{"formula": "SrLa2O2F4", "sg": "I4/mmm, no. 139", "xc": "GW (G0W0 from HSE06)", "computed lowest direct bandgap [eV]": 5.427}
{"formula": "ordered Sc0.6In0.4N", "sg": "I4/mmm, no. 139", "xc": "r²SCAN", "computed lowest direct bandgap [eV]": 0.991}
{"formula": "tetragonal SrC2", "sg": "I4/mmm", "case": "+0.5% biaxial strain in the (100) plane", "xc": "LDA", "computed lowest direct bandgap [eV]": 2.170}
{"formula": "Mg7S3Te4", "sg": "Imm2, no. 44", "xc": "HSE06", "computed lowest direct bandgap [eV]": 2.569}